formula & space group & case & functional & remark & result \\
\hline
ordered SnS$_{1.25}$Te$_{0.75}$ & Pm, monoclinic & neutral Sn-site vacancy (V$_\text{Sn}$) (site 2 of 4), calculated in a cell of 24 atoms & LDA & - & near-Fermi-level density of states (DOS, window half-width ≈ 0.4 eV) 0.232 states/eV per atom \\
Bi$_3$SeS$_3$ & P2$_1$/m, monoclinic & N replacing Se (N$_\text{Se}$), 1 out of 4 & HSE06 & - & near-Fermi-level density of states (DOS, window half-width ≈ 0.4 eV) 0.153 states/eV per atom \\
AuSnSbTe$_3$(010) surface & P2$_1$/m, monoclinic & slab thickness = 6.4 Å & vdW-DF2 & - & electron affinity (EA) 4.3 eV \\
Pt2NiCuAl6 & P3m1 & neutral Al vacancy (next to 3 Ni and 3 Pt), 30-atom cell & HLE17 & - & near-Fermi-level density of states (DOS, window half-width ≈ 0.4 eV) 0.258 states/eV per atom \\
MgIrZn & - & (110) film, ≈9 Å thick, Mg → In substitution at the outermost Mg sites & r2SCAN & - & near-Fermi-level density of states (DOS, window half-width ≈ 0.2 eV) 0.520 states/eV per atom \\
Ga$_2$S$_2$Te & Cc, monoclinic & - & HSE06 & - & volume 26 A^3/atom \\
BaAu12 & C2/m & neutral Au vacancy (site 2 of 6), 26-atom cell, Au-rich & PET-OMAD-S (machine-learned potential) & - & ΔE$_f$ 0.7 eV \\
Ca$_2$PtAu & Fm$\bar{3}$m, cubic & Zr replacing Ca (Zr$_\text{Ca}$), 1 out of 16 & vdW-DF-cx & doubtful: it includes the strain energy of another functional's geometry & substitution energy E$_{sub}$ 0.2 eV \\
Mn3FeSn2F12 & C2 & - & PBEsol & - & volumetric mass density 4.294 g/cm^3; mean nearest-neighbor separation 2.110 Å; lattice constant a 11.55 Å; cell length b 9.492 Å; c 5.499 Å; angle β between the conventional lattice vectors a and c 118.4 deg \\
Au$_2$Cu$_3$Al$_2$ & C2/m, monoclinic & - & r2SCAN & - & minimum nearest-neighbour distance 2.564 Å \\
rhombohedral BaBiO$_3$(11$\bar{2}$0) surface & R$\bar{3}$, rhombohedral & slab thickness = 9.3 Å & HSE06 & - & E$_{surf}$ 0.5 J m⁻² \\
CdAs$_2$(001) surface & P4$_1$2$_1$2, tetragonal & slab thickness = 10.3 Å & PBEsol & - & ionisation energy 4.6 eV \\
Na$_3$MgHP$_2$O$_8$ & P$\bar{1}$, triclinic & Si replacing P (Si$_\text{P}$), 1 out of 6 & PBEsol & - & substitution energy E$_{sub}$ 1.7 eV \\
MnFe$_2$Ni$_3$(100) surface & C2/m, monoclinic & slab thickness = 14.9 Å & LDA & doubtful: it includes the strain energy of another functional's geometry & E$_{surf}$ 3.0 J m⁻² \\
CsICl$_6$ & R$\bar{3}$m, rhombohedral & S replacing Cl (S$_\text{Cl}$), 1 out of 24 & LDA & - & net magnetic moment of the simulation cell (spin only) 1 μ_B; largest local spin magnetic moment μ$_{spin}$ 0.887 μ_B \\
tetragonal Pt$_2$Si & - & Nb replacing Si (Nb$_\text{Si}$), 1 out of 8 & HSE06 & doubtful: it includes the strain energy of another functional's geometry & substitution energy E$_{sub}$ 2.0 eV \\
Ag$_4$HgGe$_2$S$_7$ & Cc, monoclinic & Mn replacing Ag (Mn$_\text{Ag}$) (site 2 of 4), 1 out of 8 & r²SCAN+rVV10 & doubtful: the moment doesn't fit the electron count, so bands are partly filled on this k-mesh & net magnetic moment of the simulation cell (spin only) 4.111 μ_B; largest local spin magnetic moment μ$_{spin}$ 4.195 μ_B \\
Ta$_2$NbRu$_2$Cu & P4mm, tetragonal & - & r²SCAN+SOC & doubtful: it includes the strain energy of another functional's geometry & formation energy per atom -0.2 eV/atom \\
Mo4BSi & P4/mcc & (101) surface, 7.4 Å film & r2SCAN & - & near-Fermi-level density of states (DOS, window half-width ≈ 0.2 eV) 0.589 states/eV per atom \\
Ti$_2$VO$_6$(001) surface & Pnnm, orthorhombic & slab thickness = 12.4 Å & HSE06 & - & mean nearest-neighbor separation 1.822 Å; film thickness measured between the outermost atomic centers 11.38 Å; minimum nearest-neighbour distance 1.793 Å \\
Ti$_4$InBiN$_2$ & P$\bar{6}$m2, hexagonal & neutral Bi-on-Ti antisite (Bi$_\text{Ti}$) (site 2 of 2), 32-atom host supercell, chemical potentials taken from the elemental phases & rev-vdW-DF2 & doubtful: it includes the strain energy of another functional's geometry & ΔE$_f$ 5.2 eV \\
Ti$_2$Ta$_2$Nb$_2$C$_3$(001) surface & C2/m, monoclinic & slab thickness = 21.7 Å & r2SCAN & - & near-Fermi-level density of states (DOS, window half-width ≈ 0.2 eV) 0.539 states/eV per atom \\
RaThN$_2$ & P6$_3$/mmc, hexagonal & neutral Th-site vacancy (V$_\text{Th}$), 32-atom host supercell, chemical potentials taken from the elemental phases & r2SCAN & - & ΔE$_f$ 10.2 eV \\
Li$_4$Y$_3$LuPt$_4$Ge$_4$ & P$\bar{4}$3m, cubic & - & r2SCAN & doubtful: the cell isn't fully relaxed & formation energy per atom -0.9 eV/atom \\